{"formula": "trigonal CrF6Ga", "sg": "#149", "xc": "Slack's formula on r²SCAN+U's elastic constants", "lattice thermal conductivity at 300 K by Slack's formula [W/(m K)]": 11.9}
{"formula": "monoclinic LaO6Rh3", "sg": "#12", "xc": "Slack's formula on r²SCAN's elastic constants", "lattice thermal conductivity at 300 K by Slack's formula [W/(m K)]": 6.2}
{"formula": "chalcopyrite-type LiN2P", "xc": "Slack's formula on r²SCAN's elastic constants", "lattice thermal conductivity at 300 K by Slack's formula [W/(m K)]": 45.8}
{"formula": "orthorhombic LiO2", "xc": "Slack's formula on r²SCAN's elastic constants", "lattice thermal conductivity at 300 K by Slack's formula [W/(m K)]": 11.7}
{"formula": "monoclinic AcO4Ta", "sg": "#14", "xc": "Slack's formula on r²SCAN's elastic constants", "lattice thermal conductivity at 300 K by Slack's formula [W/(m K)]": 1.4}
{"formula": "tetragonal B2BeS4", "sg": "#82", "xc": "Slack's formula on r²SCAN's elastic constants", "lattice thermal conductivity at 300 K by Slack's formula [W/(m K)]": 42.7}
{"formula": "orthorhombic AlO3Sc", "sg": "#60", "xc": "Slack's formula on r²SCAN's elastic constants", "lattice thermal conductivity at 300 K by Slack's formula [W/(m K)]": 4.0}
{"formula": "orthorhombic Ga2GeN4Zn", "sg": "#31", "xc": "Slack's formula on r²SCAN's elastic constants", "lattice thermal conductivity at 300 K by Slack's formula [W/(m K)]": 15.5}
{"formula": "Cs2SmReN4", "sg": "Pmn21", "xc": "Slack's formula on r²SCAN's elastic constants", "lattice thermal conductivity at 300 K by Slack's formula [W/(m K)]": 0.7}
{"formula": "rhombohedral Cl2MgP2Si2", "sg": "#166", "xc": "Slack's formula on r²SCAN+rVV10's elastic constants", "lattice thermal conductivity at 300 K by Slack's formula [W/(m K)]": 3.3}
{"formula": "tetragonal CoLiO4Si", "sg": "#91", "xc": "Slack's formula on r²SCAN+U's elastic constants", "lattice thermal conductivity at 300 K by Slack's formula [W/(m K)]": 13.6}
{"formula": "hexagonal AsLaNiO6", "sg": "#182", "xc": "Slack's formula on r²SCAN's elastic constants", "lattice thermal conductivity at 300 K by Slack's formula [W/(m K)]": 3.9}
{"formula": "beta-B2O3", "sg": "Cmc21", "xc": "Slack's formula on r²SCAN's elastic constants", "lattice thermal conductivity at 300 K by Slack's formula [W/(m K)]": 112.2, "experiment": "B2O3 (amorphous): thermal conductivity = 0.58 W/(m K) (300 K)"}
{"formula": "tetragonal Be4CdTe5", "sg": "#115", "xc": "Slack's formula on r²SCAN+rVV10's elastic constants", "lattice thermal conductivity at 300 K by Slack's formula [W/(m K)]": 3.0}
{"formula": "CrO4V-III", "xc": "Slack's formula on r²SCAN's elastic constants", "lattice thermal conductivity at 300 K by Slack's formula [W/(m K)]": 10.6}
{"formula": "cubic ClGaS", "sg": "#198", "xc": "Slack's formula on r²SCAN's elastic constants", "lattice thermal conductivity at 300 K by Slack's formula [W/(m K)]": 0.3}
{"formula": "Mg4P6N12Te", "sg": "I-43m", "xc": "Slack's formula on r²SCAN's elastic constants", "lattice thermal conductivity at 300 K by Slack's formula [W/(m K)]": 8.0}
{"formula": "orthorhombic Cs2CuNbTe4", "sg": "#29", "xc": "Slack's formula on r²SCAN's elastic constants", "lattice thermal conductivity at 300 K by Slack's formula [W/(m K)]": 0.2}
{"formula": "orthorhombic Al6Sb4Te3", "sg": "#44", "xc": "Slack's formula on r²SCAN+rVV10's elastic constants", "lattice thermal conductivity at 300 K by Slack's formula [W/(m K)]": 1.7}